[DFT-PBEsol] AlB2-type tantalum diboride, +3.6% uniaxial strain along [11-20]: average DOS within approximately ±0.2 eV of the Fermi level = 0.325 states/eV per atom, avg. Fermi velocity vF = 8.726 10⁵ m/s, strain energy Es = 17.07 meV/atom, longitudinal stress in uniaxial tension (+) or compression (−) = 16.42 GPa
[SG4] β-molybdenum digermanide, +2.4% biaxial strain in the (100) plane: average DOS within approximately ±0.2 eV of the Fermi level = 0.297 states/eV per atom, avg. Fermi velocity vF = 4.110 10⁵ m/s, strain energy Es = 18.43 meV/atom, avg. in-plane stress (+ = tension) = 8.012 GPa
[DFT (LDA)] hexagonal Hf₆SnBi₂ [P6̄2m, hexagonal]: average DOS within approximately ±0.2 eV of the Fermi level = 0.445 states/eV per atom
[DFT-PBEsol] rhombohedral MnCo₄In₃ [R3̄m, rhombohedral], +1.5% biaxial strain in the (0001) plane, other dimensions held: average DOS within approximately ±0.2 eV of the Fermi level = 0.769 states/eV per atom, spin polarization ratio near the Fermi energy = 10.01 %, highest spin moment of any atom = 3.258 μ_B, strain energy Es = 7.067 meV/atom, avg. in-plane stress (+ = tension) = 5.309 GPa
[DFT (LDA)] tetragonal Sr₅CaCd₄ [P4/mmm, tetragonal]: average DOS within approximately ±0.2 eV of the Fermi level = 0.771 states/eV per atom
[SOGGA11] tetragonal Ag₈Pb [I4/mmm, tetragonal]: average DOS within approximately ±0.2 eV of the Fermi level = 0.244 states/eV per atom
[DFT-PBEsol] RaCrSeO6 [P312], at 6 GPa: average DOS within approximately ±0.2 eV of the Fermi level = 0.524 states/eV per atom, spin polarization ratio near the Fermi energy = 94.02 %, highest spin moment of any atom = 1.812 μ_B
[DFT (r2SCAN)] Sn2SiGe5C2 [Cm], -1% biaxial strain in the (001) plane: average DOS within approximately ±0.2 eV of the Fermi level = 0.089 states/eV per atom, strain energy Es = 2.178 meV/atom, avg. in-plane stress (+ = tension) = -1.599 GPa